Simulation summary

8H-zinc sulphide, (11-20) facet by r2SCAN meta-GGA -> surface energy γ 0.54 J m⁻²
chalcopyrite CuAlS2 (space group I-42d), (211) surface by r²SCAN+rVV10 -> surface energy γ 0.94 J m⁻²
OsBeSi (space group P3112), (2-1-11) surface by r2SCAN meta-GGA -> surface energy γ 2.51 J m⁻²
LiMg3IrPtGa2 (space group P-4m2, #115), (101) facet by r²SCAN+rVV10 (remark: perhaps lowered by a distortion) -> surface energy γ 1.21 J m⁻²
Ta6Ni16Ge3As4 (space group I4/mmm), (101) surface, no spin by r2SCAN meta-GGA -> surface energy γ 1.65 J m⁻²
LuAg6ScSb4S12 (space group R3, #146), (01-12) facet by r²SCAN+rVV10 (remark: perhaps lowered by a distortion) -> surface energy γ 0.41 J m⁻²
CaZn4Se5 (space group P213), (201) surface by r²SCAN+rVV10 -> surface energy γ 0.59 J m⁻²
KInH4 (space group Pnma, #62), (110) facet by r2SCAN meta-GGA -> surface energy γ 0.15 J m⁻²
Nb6Ni16Ge3As4 (space group R-3m), (21-31) surface, no spin by r2SCAN meta-GGA -> surface energy γ 1.91 J m⁻²
Mn4SiB4 (space group Immm), (101) surface by r2SCAN meta-GGA -> surface energy γ 2.03 J m⁻²
Sc2ZrO4 (space group Cmcm, #63), (110) facet by r2SCAN meta-GGA -> surface energy γ 1.18 J m⁻²
NbCu3Po4 (space group P-43m, #215), (211) facet by r2SCAN meta-GGA (remark: may be polar) -> surface energy γ 0.54 J m⁻²